Simulation summary

Within r2SCAN meta-GGA, a complex of S on a lattice site and the O interstitial in elemental silicon (Si) (ground-state configuration in each charge state) is found to have an Ω_rel at q = 0 of 4.4 Å^3, a lower bound over defect orientations of the formation energy change per unit tensile biaxial strain in the (001) plane, defect charge 0 of -115 meV/%, a maximum dE_f/dε over defect orientations for biaxial tensile strain in the (001) plane, charge state 0 of 128 meV/%, a lowest slope of formation energy vs. tensile strain among defect orientations, uniaxial stress along [110], charge 0 of -85 meV/% and a maximum ∂E_form/∂ε over orientations, uniaxial tension along [110] with lateral relaxation, charge state 0 of 104 meV/%.
Within DD-r2SCAN, a complex of substitutional Hf on the Al site and substitutional Li on the Al site in aluminium nitride (AlN) (ground-state configuration in each charge state) (remark: not checked against measurements) is found to have a (0/1−) level relative to the valence band maximum of 1.83 eV, a rate of change with pressure of E_T − E_V for the (0/-1) level of -4 meV/GPa and a rate of change with pressure of E_C − E_T for the (0/-1) level of 48 meV/GPa.
An In atom (bonded to 6 O; 2.36 Å from the defect) at interstitial H (charge -1; as a hydroxyl; nearest metals In at 2.3 Å, In at 2.4 Å, In at 2.7 Å, In at 2.9 Å and In at 2.9 Å) in a-InGaO (In:Ga = 3:1) was studied in r2SCAN meta-GGA (remark: not checked against measurements; a learned potential made the glass; metals trap two of the electrons, and in HSE06 such forms are almost never as stable as charge +1; without the cell's charged background, about 0.2 eV higher per unit of positive charge; with the core hole its sign may differ), where its initial-state contribution to the In 1s binding energy shift from the average over In atoms in the defect-free film equals 0.06 eV and its initial-state In 1s core-level binding energy shift relative to the same atom in the defect-free structure equals 0.03 eV.
The reaction 1/2 H2(g) → H(surface) on Si0.5Ge0.5(100) p(2×2) buckled-dimer surface with 1.6 H atoms nm⁻² adsorbed on the initially clean surface (1.23 nm² slab cell) was studied in HSE06//r2SCAN+rVV10 (remark: r2SCAN+rVV10 missed its lab check on metals; one random arrangement of the alloy), where its mean energy change of the reaction on going from zero to this coverage equals -0.79 eV.
Within harmonic transition-state theory on r2SCAN+rVV10//rev-vdW-DF2, AlH3* → AlH2* + H* on Al/Ru-terminated RuAl(110) (remark: the same calculation in rev-vdW-DF2 missed its lab check on barriers; the slab's lower magnetic state isn't used) is found to have a log₁₀ of the forward rate constant k_f (s⁻¹) at 200 °C of 12.6, a log₁₀ of the forward rate constant k_f (s⁻¹) at 300 °C of 12.7, a log₁₀ of the forward rate constant k_f (s⁻¹) at 400 °C of 12.8 and a log10 of the probability of reaction per surface impingement from the gas at 300 °C of 0.0.
Within LAK on r2SCAN geometries, an O atom (bonded to 4 Zn; 2.96 Å from the defect) at an O vacancy holding one H (charge +1; as H on metal; the missing O was bonded to 1 Ga and 2 Zn; nearest metals Ga at 1.7 Å, Zn at 2.0 Å, Zn at 2.1 Å, Ga at 3.0 Å and Zn at 3.4 Å) in a-GaZnO (Ga:Zn = 1:2) (remark: such values missed their lab check; a learned potential made the glass) is found to have a ¹⁷O quadrupole coupling C_Q (eQV_zz/h) of -1.52 MHz.
A complex of B on a lattice site and S on a lattice site in cubic carbon (C) (No. 227) (ground-state configuration in each charge state) was studied in r2SCAN meta-GGA, where its lowest principal value of the defect elastic dipole, q = +1, Fermi energy at the valence-band maximum (expansion positive) equals 24.1 eV, its second-largest principal value of the elastic dipole tensor P_ij at q = +1 with the Fermi level at the valence band edge (positive sign for expansion) equals 25.9 eV and its largest elastic dipole eigenvalue at charge +1, Fermi energy at the valence-band maximum (positive if the lattice expands) equals 25.9 eV.
Within transition-state theory with Eckart tunneling on r2SCAN-D4//ωB97X-D3(BJ), the gas-phase oxidative addition Ir(EtCp)(CO) + CH3CH2I → Ir(C2H5)(EtCp)I(CO) (remark: the same calculation in ωB97M-V missed its lab check on rates; needs a change of spin, so may be far slower; overstated, as the saddle lies below the reactants; may be far slower at low pressure; a path in another spin may be far faster; strong spin-orbit coupling is left out; backside and radical paths weren't searched) is found to have a log₁₀ k_∞ at 100 °C (singlet PES, k_∞ in cm³ molec⁻¹ s⁻¹) of -10.9, a log₁₀ k_∞ at 200 °C (singlet PES, k_∞ in cm³ molec⁻¹ s⁻¹) of -12.0, a log₁₀ k_∞ at 300 °C (singlet PES, k_∞ in cm³ molec⁻¹ s⁻¹) of -12.8 and a log₁₀ k_∞ at 400 °C (singlet PES, k_∞ in cm³ molec⁻¹ s⁻¹) of -13.3.
One F atom captured by the Ti monovacancy in hexagonal titanium diboride (TiB2) (No. 191) (fluorine absorbed from gaseous F2 at a site bordered by 1 B, counting the cost of creating the vacancy by moving one Ti to its elemental phase) was studied in RPBE on rescaled r2SCAN geometries (remark: not checked against measurements), where its dissolution energy neglecting zero-point vibrations equals 6.02 eV and its impurity solution energy after r2SCAN zero-point correction equals 6.06 eV.
The Mn interstitial in monoclinic Al7BN8 (No. 8) (ordered alloy, under the most favorable growth conditions for the defect, Δμ_Mn = -0.09 eV relative to the elemental phase) was studied in r2SCAN with HSE06 band edges (remark: a lower state may be missing; the host itself is unstable; the chemical potentials are unsure; not checked against measurements), where its energy of defect formation with the Fermi level at the gap centre equals 2.47 eV.
Within r2SCAN on r2SCAN+rVV10 geometries, a surface Hf atom (bonded to 6 O, and to F of the adsorbate; 1.6 Å below the adsorbate-free surface's top heavy atom) beside reacted HF (split into F (on Hf) and H (on N)) on aminated monoclinic HfO2(001), with 3.8 bridging NH2 and 3.8 bridging OH per nm² (coverage 0.95 per nm²) (remark: the surface is metastable, as it has a lower form; other products may be lower) is found to have a ground-state q_Bader(Hf) of 2.66 e and a Q_Bader of Hf (final state, incl. core-hole charge) of 2.81 e.
BH2 adsorbed on a (321) molybdenum surface already carrying 1.8 acetylacetonate groups per square nanometer (1.67 nm² cell, acac: acetylacetonate) was studied in rev-vdW-DF2 (remark: the layer has a lower arrangement that the search missed), where its q_ads (Bader) equals -0.80 e, its Δφ on adsorption equals 0.00 eV and its maximum harmonic vibrational wavenumber of the adsorbate equals 1849 1/cm.